Q: What does phonons at Γ and the response to a field (r²SCAN) give for stannite Cu$_2$HgSiTe$_4$ (I$\bar{4}$2m) (temperature: 600, bands: hse06, carriers: holes, doping: 19)?
A: The static dielectric constant used in AMSET is 17.4 and the effective polar-optical-phonon (POP) energy is 12 meV.

Task: estimate the Boltzmann equation in PET-OMat, on a structure that the potential relaxed and DFT didn't result for monoclinic Cr$_2$F$_5$ (C2/c) (temperature: 300) (remark: without scattering by spins).
Answer: MLIP-BTE ⟨κ$_{lat}$⟩ at 300 K 3.16 W/(m·K), lattice thermal conductivity (LTC) along the highest-LTC direction, MLFF-based BTE, 300 K 4.18 W/(m·K), phonon thermal conductivity κ$_{ph}$ in the direction where it is lowest, from the Boltzmann equation with an ML potential at 300 K 1.83 W/(m·K), ratio of largest to smallest principal lattice thermal conductivity at 300 K from the phonon Boltzmann equation with a machine-learnt potential 2.28, average isotopically pure lattice thermal conductivity at 300 K (BTE, machine-learning potential) 3.17 W/(m·K) and a-axis lattice thermal conductivity at 300 K (BTE, machine-learned potential) 1.86 W/(m·K)

Task: estimate the PBEsol result for a hexagonal TiWN$_2$(10$\bar{1}$1) slab (P6$_3$/mmc).
Answer: surface energy per unit area 1.63 J/m²

Q: What does r2SCAN give for the (11-20) surface of Cs2TiSnW2O8(AsO4)2 (P3)?
A: The surface energy per unit area is 0.49 J/m².